Computed values

Crystal; Symmetry; Method; Field gradient Vzz (Se) [×10²¹ V/m²]; Field gradient's asymmetry (Se); Field gradient Vzz (S) [×10²¹ V/m²]; Field gradient's asymmetry (S); Quadrupole coupling size (S) [MHz]; Highest NQR line (S) [MHz]
Bi2SeSI2; Pm; r2SCAN+rVV10; -4.75; 0.15; -3.55; 0.41; 5.95; 3.06